First-principles data

V11Fe (Immm) by PBEsol -> θ$_D$ from elastic constants 375.1 K
C$_3$Cu$_2$S$_3$ (P-1), under 9 GPa by r2SCAN -> density of states within about 0.4 eV of the Fermi energy 0.265 states/eV per atom
Ag$_6$GaZn (P-6m2), under 9 GPa by CHGNet 0.3.0 (machine-learned potential) -> mean atomic volume 16 Å3/atom
Fe$_7$TaZr (Cm) by PBEsol -> density of states within about 0.2 eV of the Fermi energy 1.018 states/eV per atom, electron spin polarization in an energy window around E$_F$ 3.77 %, largest atomic spin magnetic moment 2.039 μ_B
Fe$_2$NiSe$_4$ (C2/m) by LDA+SOC -> density of states within about 0.2 eV of the Fermi energy 1.029 states/eV per atom, largest atomic spin magnetic moment 1.918 μ_B, highest atom-resolved orbital moment m$_L$ in absolute value 0.081 μ_B
MgNiGaO4 (Imma) by LDA+U -> calculated band-gap energy 0.0 eV
MgMnAu2 (Fm-3m) by r2SCAN -> magnetic moment 1.1 μ_B/atom
LiNbRhIn (F-43m) by HSE06 -> mean atomic volume 16 Å3/atom